First-principles data

Q: What does HSE give for Pt$_{4}$Sn (space group I4/m)?
A: The DOS within ~0.2 eV of E$_{F}$ is 0.481 states/eV per atom.